Simulation summary

An O atom (bonded to 2 In and 2 Ga at 1.88 to 2.39 Å) in low-density amorphous InGaZnO$_{4}$ (4.75 g/cm³) (defect-free, melt-quenched sample 7) was studied in LAK on r²SCAN geometries (remark: such values missed their lab check; a learned potential made the glass), where its oxygen-17 quadrupolar coupling C_Q equals 3.37 MHz.